DFT (r2SCAN) gives orthorhombic HfMnIr₂ in Pmmm a V/N of 15.7 A^3/atom.